Calculated properties

tetragonal SiS2(112) slab; r2SCAN+rVV10; surface energy σ: 0.80 J/m2
NaCu3Ti4O12 in P-1; r2SCAN meta-GGA; mass density: 4.57 g/cc; energy relative to competing phases: 73 meV per atom; cohesive energy (E_coh): 5.60 eV atom⁻¹
MnBeZn4In12Sn6Sb24 in P1; r2SCAN+rVV10; magnetic moment per atom: 0.00 μB per atom
Nb5Se8 in C2/m; r2SCAN+rVV10; interlayer sliding barrier: 2.17 meV/Å²; barrier height for layer gliding (at the higher-barrier gap where there are two): 2.17 meV/Å²
Sc4Hf3ZrFe16(110) slab in Cmm2; r2SCAN meta-GGA; surface energy σ: 2.43 J/m2
LiThO2 in R-3m; r2SCAN meta-GGA; heat of formation: -2.63 eV atom⁻¹
Ba2Bi in I4/mmm; RPA on RPBE's orbitals, for r2SCAN+rVV10's lowest face; surface energy γ (RPA): 0.41 J/m2
HfTiCu(10-13) slab in P63/mmc; r2SCAN meta-GGA; surface energy σ: 1.89 J/m2
CoRhGe2(101) slab in Pmn21; RPBE (remark: on the second side of (101), nearest to Co); dissociative adsorption barrier of gas-phase H2 (RPBE): 0.12 eV; RPBE activation energy for H2* dissociation: 0.18 eV; transition-state energy E_TS for dissociative adsorption of H2 with the RPBE functional: 0.00 eV; final-state energy E_FS for H2 dissociation (adjacent fragments, RPBE): -0.07 eV
CaZnN in P4/nmm; r2SCAN meta-GGA; magnetic moment per atom: 0.00 μB per atom
Sm4RhSn4(10-1) slab in C2/m; DFT (PBEsol); surface energy σ: 1.01 J/m2
Lu2Zn4HfO4S5 in I-4m2; r2SCAN meta-GGA; mass density: 6.08 g/cc; energy relative to competing phases: 77 meV per atom; cohesive energy (E_coh): 5.13 eV atom⁻¹